Simulation summary

fourfold vacancy beside Sc in HfO2 at Δμ(O) = −2.6 eV by VASP (HSE06 single points, Freysoldt) -> relaxation energy of the first electron 1.26 eV, optical depth of the first electron 3.36 eV